Computed values

tetragonal Fe$_{7}$Ge [I4/mmm], (101) surface plane; r2SCAN; WF: 4.34 eV
GdPtZn2 [Cmcm], (001) surface; r2SCAN; WF: 4.06 eV
tetragonal YRh$_{2}$Sn [I4/mmm], (112) surface plane; r2SCAN; WF: 3.70 eV
triclinic Pd$_{4}$Ge [P$\bar{1}$], (010) surface plane; r2SCAN; WF: 4.91 eV